Calculated properties

ordered Hf$_{0.25}$Ti$_{0.75}$N (space group Pmm2); PBEsol; electrical resistivity at 300 K: 20 μΩ·cm
Zr2TaSi6 (space group C222); r2SCAN; electrical resistivity at 300 K: 16 μΩ·cm
SrIrAl$_{4}$Si$_{2}$ (space group P4/mmm); r2SCAN; electrical resistivity at 300 K: 29 μΩ·cm
Y$_{2}$IrNi$_{3}$ (space group R-3m); r2SCAN; electrical resistivity at 300 K: 38 μΩ·cm
Sr$_{2}$PtZn (space group Amm2); PBEsol; electrical resistivity at 300 K: 20 μΩ·cm
BaPd$_{2}$Ag$_{4}$ (space group I4/mmm); r2SCAN; electrical resistivity at 300 K: 17 μΩ·cm
HfTa2VC3 (space group R3m); PBEsol; electrical resistivity at 300 K: 108 μΩ·cm
Hf4SnC2Se (space group P-6m2); PBEsol; electrical resistivity at 300 K: 21 μΩ·cm
RhIr$_{2}$Al$_{3}$ (space group P4/mmm), with the lattice vectors of RhNi$_{2}$Al$_{3}$; PBEsol; electrical resistivity at 300 K: 4 μΩ·cm
SrAg$_{5}$Zn (space group I-4m2); r2SCAN; electrical resistivity at 300 K: 14 μΩ·cm
WNi$_{3}$ (space group P6$_{3}$/mmc); r2SCAN; electrical resistivity at 300 K: 40 μΩ·cm
La$_{3}$Sb$_{2}$Te (space group P-3m1), with the lattice vectors of Y$_{3}$Sb$_{2}$Te; r2SCAN; electrical resistivity at 300 K: 18 μΩ·cm